First-principles data

| compound | case | functional | remark | ⁷¹Ga quadrupole coupling constant (C_Q) [MHz] |
|---|---|---|---|---|
| amorphous In-Ga oxide (In:Ga = 1:5) | Ga atom (bonded to 4 O; 2.39 Å from the defect) at an O vacancy with one H 4.1 Å away (charge +1; as H on metal; the missing O was bonded to 3 Ga; the metals nearest to the vacant site are Ga at 2.2 Å, Ga at 2.6 Å, Ga at 2.9 Å, Ga at 3.1 Å and Ga at 3.1 Å) | LAK on r²SCAN geometries | such values missed their lab check; a learned potential made the glass; the sign means little, as η is near 1 | -15.8 |